Q: What does ωB97X-D3(BJ) give for the transition state for the gas-phase protolysis reaction GeH2I2 + HI → GeHI3 + H2 (along the singlet reaction coordinate)?
A: The hydrogen–hydrogen separation in the developing bond is 0.89 Å and the Mayer bond order of the forming H-H bond is 0.49.